| crystal | symmetry | experiment | method | remark | result |
|---|---|---|---|---|---|
| AlSbO3 | P2_12_12_1, No. 19 | - | r2SCAN+rVV10 | - | spontaneous electric polarisation (P_s) 0.0 μC/cm2 |
| Ca2ZnAs2 | Cmc2_1, No. 36 | - | DFT (r2SCAN) | - | spontaneous electric polarisation (P_s) 12.9 μC/cm2; barrier height for polarisation switching, upper bound 63.3 meV per atom; upper bound to the double-well depth of the polar distortion 63.3 meV per atom; upper bound on the ideal switching field 51.1 MV/cm; total-energy difference E(nonpolar reference) − E(polar) 63.3 meV per atom |
| TmAgS2 | I4_1md, No. 109 | - | DFT (r2SCAN) | 4f levels left out | spontaneous electric polarisation (P_s) 11.6 μC/cm2; barrier height for polarisation switching, upper bound 3.1 meV per atom; upper bound to the double-well depth of the polar distortion 3.1 meV per atom; upper bound on the ideal switching field 3.1 MV/cm; total-energy difference E(nonpolar reference) − E(polar) 3.1 meV per atom |
| Ag3MnF7 | Cm, No. 8 | - | r2SCAN+U | - | spontaneous electric polarisation (P_s) 12.0 μC/cm2; barrier height for polarisation switching, upper bound 13.3 meV per atom |
| K2Se3 | Cmc21 | - | r2SCAN+rVV10 | - | spontaneous electric polarisation (P_s) 41.9 μC/cm2; barrier height for polarisation switching, upper bound 77.3 meV per atom; upper bound to the double-well depth of the polar distortion 77.3 meV per atom; total-energy difference E(nonpolar reference) − E(polar) 77.3 meV per atom |
| CaMnOSe | Cmc2_1, No. 36 | - | DFT (r2SCAN) | - | spontaneous electric polarisation (P_s) 21.6 μC/cm2; barrier height for polarisation switching, upper bound 49.1 meV per atom; upper bound to the double-well depth of the polar distortion 49.1 meV per atom; upper bound on the ideal switching field 35.6 MV/cm; total-energy difference E(nonpolar reference) − E(polar) 49.1 meV per atom |
| RbSbS2 | P-1, No. 2 | - | r2SCAN+rVV10 | - | spontaneous electric polarisation (P_s) 0.0 μC/cm2 |
| NaScF4 | P3_1, No. 144 | - | DFT (r2SCAN) | - | spontaneous electric polarisation (P_s) 4.0 μC/cm2; barrier height for polarisation switching, upper bound 2.2 meV per atom; upper bound to the double-well depth of the polar distortion 2.2 meV per atom; upper bound on the ideal switching field 11.4 MV/cm; total-energy difference E(nonpolar reference) − E(polar) 2.2 meV per atom |
| NaBaB9O15 | R3c | - | DFT (r2SCAN) | - | spontaneous electric polarisation (P_s) 11.2 μC/cm2; barrier height for polarisation switching, upper bound 10.7 meV per atom; upper bound to the double-well depth of the polar distortion 10.7 meV per atom; upper bound on the ideal switching field 19.7 MV/cm; total-energy difference E(nonpolar reference) − E(polar) 10.7 meV per atom |
| Fe2P2O7 | P-1, No. 2 | - | r2SCAN+U | - | spontaneous electric polarisation (P_s) 0.0 μC/cm2 |
| La4O4SeS2 | Amm2, No. 38 | - | DFT (r2SCAN) | - | spontaneous electric polarisation (P_s) 6.5 μC/cm2; barrier height for polarisation switching, upper bound 34.7 meV per atom; upper bound to the double-well depth of the polar distortion 15.6 meV per atom; upper bound on the ideal switching field 195 MV/cm; total-energy difference E(nonpolar reference) − E(polar) 15.6 meV per atom |
| MgIn2TiO6 | R3, No. 146 | - | DFT (r2SCAN) | - | spontaneous electric polarisation (P_s) 92.5 μC/cm2; barrier height for polarisation switching, upper bound 79.3 meV per atom; upper bound to the double-well depth of the polar distortion 56.6 meV per atom; upper bound on the ideal switching field 43.3 MV/cm; total-energy difference E(nonpolar reference) − E(polar) 56.6 meV per atom |
| BaTaNbS6 | P3, No. 143 | - | r2SCAN+rVV10 | - | spontaneous electric polarisation (P_s) 17.6 μC/cm2; barrier height for polarisation switching, upper bound 18.1 meV per atom; upper bound to the double-well depth of the polar distortion 18.1 meV per atom; upper bound on the ideal switching field 10.6 MV/cm; total-energy difference E(nonpolar reference) − E(polar) 18.1 meV per atom |
| Al3CrO6 | R3, No. 146 | - | r2SCAN+U | - | spontaneous electric polarisation (P_s) 115 μC/cm2; barrier height for polarisation switching, upper bound 248 meV per atom; upper bound to the double-well depth of the polar distortion 63.6 meV per atom; upper bound on the ideal switching field 118 MV/cm; total-energy difference E(nonpolar reference) − E(polar) 63.6 meV per atom |
| Gd4Al4O11 | P1, No. 1 | - | DFT (r2SCAN) | - | spontaneous electric polarisation (P_s) 1.2 μC/cm2; barrier height for polarisation switching, upper bound 48.4 meV per atom; upper bound to the double-well depth of the polar distortion 48.4 meV per atom; upper bound on the ideal switching field 1964 MV/cm; total-energy difference E(nonpolar reference) − E(polar) 48.4 meV per atom |
| NaCaBe2(BO3)2F | Cc, No. 9 | - | DFT (r2SCAN) | - | spontaneous electric polarisation (P_s) 1.5 μC/cm2; barrier height for polarisation switching, upper bound 5.8 meV per atom; upper bound to the double-well depth of the polar distortion 5.8 meV per atom; upper bound on the ideal switching field 106 MV/cm; total-energy difference E(nonpolar reference) − E(polar) 5.8 meV per atom |
| layered perovskite Ca3Ti2O7 | - | spontaneous polarisation = 8 μC/cm² (Ruddlesden-Popper) | DFT (r2SCAN) | - | spontaneous electric polarisation (P_s) 16.5 μC/cm2; barrier height for polarisation switching, upper bound 9.0 meV per atom; upper bound to the double-well depth of the polar distortion 9.0 meV per atom; upper bound on the ideal switching field 11.3 MV/cm; total-energy difference E(nonpolar reference) − E(polar) 9.0 meV per atom |
| SrCaZnAsP | Cmc21 | - | DFT (r2SCAN) | - | spontaneous electric polarisation (P_s) 20.5 μC/cm2; barrier height for polarisation switching, upper bound 41.4 meV per atom; upper bound to the double-well depth of the polar distortion 41.4 meV per atom; upper bound on the ideal switching field 20.6 MV/cm; total-energy difference E(nonpolar reference) − E(polar) 41.4 meV per atom |
| Ca2MnWO6 | R3, No. 146 | - | r2SCAN+U | - | spontaneous electric polarisation (P_s) 44.2 μC/cm2; barrier height for polarisation switching, upper bound 8.3 meV per atom; upper bound to the double-well depth of the polar distortion 8.3 meV per atom; upper bound on the ideal switching field 4.8 MV/cm; total-energy difference E(nonpolar reference) − E(polar) 8.3 meV per atom |
| SrBi2TiO6 | R3 | - | DFT (r2SCAN) | - | spontaneous electric polarisation (P_s) 109 μC/cm2; barrier height for polarisation switching, upper bound 119 meV per atom; upper bound to the double-well depth of the polar distortion -9.9 meV per atom; upper bound on the ideal switching field 46.0 MV/cm; total-energy difference E(nonpolar reference) − E(polar) -9.9 meV per atom |
| BaSnS2 | Pm, No. 6 | - | r2SCAN+rVV10 | - | spontaneous electric polarisation (P_s) 58.4 μC/cm2; barrier height for polarisation switching, upper bound 143 meV per atom; upper bound to the double-well depth of the polar distortion 143 meV per atom; upper bound on the ideal switching field 28.3 MV/cm; total-energy difference E(nonpolar reference) − E(polar) 143 meV per atom |
| Bi2FeInO6 | R3, No. 146 | - | r2SCAN+U | - | spontaneous electric polarisation (P_s) 105 μC/cm2; barrier height for polarisation switching, upper bound 115 meV per atom; upper bound to the double-well depth of the polar distortion 19.1 meV per atom; upper bound on the ideal switching field 46.1 MV/cm; total-energy difference E(nonpolar reference) − E(polar) 19.1 meV per atom |
| CaAlO(BO3) | Ccc2 | - | DFT (r2SCAN) | - | spontaneous electric polarisation (P_s) 9.2 μC/cm2; barrier height for polarisation switching, upper bound 2.2 meV per atom; upper bound to the double-well depth of the polar distortion 2.2 meV per atom; upper bound on the ideal switching field 4.6 MV/cm; total-energy difference E(nonpolar reference) − E(polar) 2.2 meV per atom |
| CaZrO3 | R3c, No. 161 | - | DFT (r2SCAN) | - | spontaneous electric polarisation (P_s) 51.5 μC/cm2; barrier height for polarisation switching, upper bound 23.3 meV per atom; upper bound to the double-well depth of the polar distortion 23.3 meV per atom; upper bound on the ideal switching field 8.5 MV/cm; total-energy difference E(nonpolar reference) − E(polar) 23.3 meV per atom |
| Sr7Ir4O15 | P2_1, No. 4 | - | DFT (r2SCAN) | - | spontaneous electric polarisation (P_s) 1.2 μC/cm2; barrier height for polarisation switching, upper bound 4.4 meV per atom; upper bound to the double-well depth of the polar distortion 4.4 meV per atom; upper bound on the ideal switching field 65.7 MV/cm; total-energy difference E(nonpolar reference) − E(polar) 4.4 meV per atom |
| SrScAsO | Pmc21 | - | DFT (r2SCAN) | - | spontaneous electric polarisation (P_s) 32.1 μC/cm2; barrier height for polarisation switching, upper bound 22.8 meV per atom; upper bound to the double-well depth of the polar distortion -7.7 meV per atom; upper bound on the ideal switching field 15.3 MV/cm; total-energy difference E(nonpolar reference) − E(polar) -7.7 meV per atom |
| Sr2CaMoO6 | Pmmn | - | DFT (r2SCAN) | - | spontaneous electric polarisation (P_s) 0.0 μC/cm2 |
| CaNi2TeO6 | R3, No. 146 | - | r2SCAN+U | - | spontaneous electric polarisation (P_s) 75.9 μC/cm2; barrier height for polarisation switching, upper bound 200 meV per atom; upper bound to the double-well depth of the polar distortion 61.4 meV per atom; upper bound on the ideal switching field 144 MV/cm; total-energy difference E(nonpolar reference) − E(polar) 61.4 meV per atom |
| AgGaOS | P2_1/c, No. 14 | - | DFT (r2SCAN) | - | spontaneous electric polarisation (P_s) 0.0 μC/cm2 |
| Mg2MnAsO6 | P1 | - | r2SCAN+U | - | spontaneous electric polarisation (P_s) 72.3 μC/cm2; barrier height for polarisation switching, upper bound 76.2 meV per atom |
| Mg5TeSe4 | P3m1 | - | r2SCAN+rVV10 | - | spontaneous electric polarisation (P_s) 48.8 μC/cm2; barrier height for polarisation switching, upper bound 67.1 meV per atom; upper bound to the double-well depth of the polar distortion 59.4 meV per atom; upper bound on the ideal switching field 28.6 MV/cm; total-energy difference E(nonpolar reference) − E(polar) 59.4 meV per atom |
| Zn(N3)2 | C2, No. 5 | - | DFT (r2SCAN) | - | spontaneous electric polarisation (P_s) 42.2 μC/cm2; barrier height for polarisation switching, upper bound 55.4 meV per atom; upper bound to the double-well depth of the polar distortion 55.4 meV per atom; upper bound on the ideal switching field 30.2 MV/cm; total-energy difference E(nonpolar reference) − E(polar) 55.4 meV per atom |